Calculations on the (101) surface of UCu4Al8 in I4/mmm (ending in half a plane of Al over Al and Cu2Al2) with DFT-r2SCAN yield a work function φ of 4.31 eV.

Calculations on the In₄MgSc₃(101) surface in #139 (outermost layer Mg, subsurface In) with DFT-r2SCAN yield a work function φ of 3.60 eV.

With DFT-r2SCAN, we obtain for the Ru₃W(100) surface in #221 (outermost layer 2 Ru, subsurface WRu) a work function φ of 4.47 eV.

With r2SCAN+rVV10, we obtain for the Hg₃TeS₂(110) surface in #9 (outermost layer Hg, subsurface S and Hg) a work function φ of 4.43 eV.

Calculations on the Au₅Ba(11-21) surface in #191 (outermost layer Au, subsurface BaAu₄) with DFT-r2SCAN yield a work function φ of 3.81 eV.

Calculations on the NpAsS(010) surface in #11 (outermost layer NpAsS, subsurface NpAsS) with DFT-r2SCAN yield a work function φ of 3.90 eV.

With r2SCAN+rVV10, we obtain for the BiGa₄As₃(111) surface in #215 (outermost layer a half layer of Ga, subsurface Ga) a work function φ of 4.51 eV.

Calculations on the AlPd₄Ni(001) surface in #65 (outermost layer NiPd₂, subsurface Pd₂Al) with DFT-r2SCAN yield a work function φ of 4.78 eV.

With DFT-r2SCAN, we obtain for the (001) surface of MgPtAu2O4 in P2/m (ending in 2 Au over 2 O) a work function φ of 5.45 eV.

With DFT-r2SCAN, we obtain for the SnPd₅P(001) surface in #123 (outermost layer a half layer of P, subsurface 2 Pd) a work function φ of 5.48 eV.

Calculations on the (210) surface of rock-salt HgSe in Fm-3m (ending in half a plane of HgSe over HgSe) with DFT-r2SCAN yield a work function φ of 5.11 eV.

With DFT-r2SCAN, we obtain for the V₃TiO₈(100) surface in #8 (outermost layer O, subsurface V and 2 O) a work function φ of 5.21 eV.

With DFT-r2SCAN, we obtain for the (110) surface of Mg2CrIr5B2 in P4/mbm (ending in MgIr2 over B) a work function φ of 4.80 eV.

With r2SCAN+rVV10, we obtain for the (10-11) surface of Sn4As3 in R-3m (ending in As over Sn, Sn, As and Sn) a work function φ of 4.54 eV.

With DFT-r2SCAN, we obtain for the L21 InTiCu₂(111) surface (outermost layer In, subsurface Cu) a work function φ of 4.28 eV.

Calculations on the Ta₃Ti₃Si₄(011) surface in #38 (outermost layer Si, subsurface Ti, Ti, Si, Ta, Si and Ti) with DFT-r2SCAN yield a work function φ of 4.34 eV.

Calculations on the Fe₂B₇(100) surface in #55 (outermost layer FeB₃, subsurface 2 B) with DFT-r2SCAN yield a work function φ of 4.72 eV.

With DFT-r2SCAN, we obtain for the (01-18) surface of Mg4PdAu3 in R-3m (ending in Mg4PdAu3 over Mg4PdAu3) a work function φ of 4.10 eV.

Calculations on the RhHf(111) surface in #221 (outermost layer Rh, subsurface Hf) with DFT-r2SCAN yield a work function φ of 4.27 eV.

Calculations on the Bi₂SnLa₄(001) surface in #122 (outermost layer a half layer of Bi, subsurface 2 La) with r2SCAN+rVV10 yield a work function φ of 3.17 eV.

Calculations on the In₃Rh₄Ti(114) surface in #139 (outermost layer In3Rh4Ti, subsurface In3Rh4Ti) with DFT-r2SCAN yield a work function φ of 4.62 eV.

Calculations on the G-phase Co₁₆Ti₆Si₇(111) surface (outermost layer Co, subsurface 3 Co, 3 Ti, 3 Co and Co) with DFT-r2SCAN yield a work function φ of 4.09 eV.

With DFT-r2SCAN, we obtain for the CoLuC(001) surface in #131 (outermost layer CoC, subsurface Lu) a work function φ of 5.30 eV.

With DFT-r2SCAN, we obtain for the (0001) surface of TiPtGa in P63/mmc (ending in Ti over PtGa) a work function φ of 3.18 eV.